DFT results

| Formula | Symmetry | Theory | Small-sphere absorption in water over the 400–700 nm range [μm²/μm³] | Small-sphere absorption in water over the 700–1350 nm range [μm²/μm³] |
|---|---|---|---|---|
| Rh<sub>4</sub>CuGa<sub>3</sub> | Pmmm, No. 47 | DFT (r2SCAN) | 16 | 5.6 |